DFT results

SrPtIn, (001)-cut slab, thickness: approx. 14 Å, indexing: ordered cell; HSE06; workfunction 3.56 eV
HfNiSb [Pmma]; PBEsol+DMFT; largest local d moment surviving at long times in the paramagnet 0.022 Bohr magnetons; largest unscreened (instantaneous) d-shell local moment 1.032 Bohr magnetons; effective mass enhancement 1.068
Ni4ZnAl3 [P4/mmm], Pb substituting for Al (site 1 of 2), 1 in 12; vdW-DF3-opt2; D(E) averaged from about 0.4 eV below to about 0.4 eV above E_F 0.444 states/eV per atom
K2MnH6 [Fm-3m], (1 1 0) surface plane, 5.7 Å slab; PBEsol+DMFT; largest local d moment surviving at long times in the paramagnet 3.271 Bohr magnetons; largest unscreened (instantaneous) d-shell local moment 3.431 Bohr magnetons
Au3Ag [Pmm2]; HSE06; D(E) averaged from about 0.4 eV below to about 0.4 eV above E_F 0.216 states/eV per atom
Sc3PdGe3 [C2/m]; PBEsol (remark: without LO-TO splitting); highest phonon wavenumber at q = 0 (without LO–TO splitting) 280 cm-1
RuSn2 [I4/mcm], W atom occupying a Sn lattice site (W_Sn), 1 in every 16 substituted; HSE06; D(E) averaged from about 0.4 eV below to about 0.4 eV above E_F 0.407 states/eV per atom
pyrite PdN2 [Pa-3], (001) surface, 4.8 Å film; mBEEF (remark: doubtful: it includes the strain energy of another functional's geometry); surface energy γ -0.70 J/m2
ZrPd2Cu, (100)-cut slab, thickness ≈ 8 Å, indexed as {110} in the underlying tetragonal cell, Ag substituted for the outermost Cu; PBEsol; D(E) averaged from about 0.2 eV below to about 0.2 eV above E_F 0.861 states/eV per atom
Ca2Pt2Cd [Immm], (0 1 0) surface plane, 8.7 Å slab; PET-OMat-S (machine-learned potential); surface energy γ 0.93 J/m2
Mg2PdAu6 [C2/m], (010) surface, 3.9 Å film; r2SCAN+SOC; workfunction 4.66 eV
MnRhAsO [P4/nmm], neutral vacant Mn site (Va_Mn), 32-atom host supercell, chemical potentials taken from the elemental phases; PBEsol; ΔE_f -0.13 eV
TaW3N4 [P-6m2]; r2SCAN; a 2.877 angstrom; lattice constant c 11.52 angstrom; volumetric mass density 15.85 g/cm3; average distance from each atom to its closest neighbor 2.189 angstrom; shortest nearest-neighbor distance 2.174 angstrom
Ti3Ni [Pm-3n]; BEEF-vdW; D(E) averaged from about 0.4 eV below to about 0.4 eV above E_F 1.395 states/eV per atom
PtPdNi3 [C2/m], neutral Pt antisite on the Ni site (Pt_Ni) (next to 5 Ni, 5 Pd and 1 Pt), supercell of 30 atoms; r2SCAN+rVV10; D(E) averaged from about 0.4 eV below to about 0.4 eV above E_F 0.990 states/eV per atom; DOS spin polarization near E_F -62.26 %; cell spin magnetic moment 18.19 Bohr magnetons; maximum atom-resolved spin moment 0.992 Bohr magnetons
Ag2GaS3 [Cc]; r2SCAN; a 6.794 angstrom; length of lattice vector b 12.16 angstrom; lattice constant c 6.684 angstrom; volumetric mass density 4.812 g/cm3; average distance from each atom to its closest neighbor 2.338 angstrom; conventional unit-cell parameter β 107.5 deg